{"compound": "isolated Mo adatom on Cu(100) whose top layer contains Sb at a fraction of 1/4", "method": "r²SCAN+rVV10", "remark": "this method missed its lab check on metal adatoms; a lower site may have been missed; the added element's arrangement is assumed; one such structure, met by chance", "ΔE_ads relative to the free atom, after incorporation into or rearrangement of the surface [eV]": -4.394}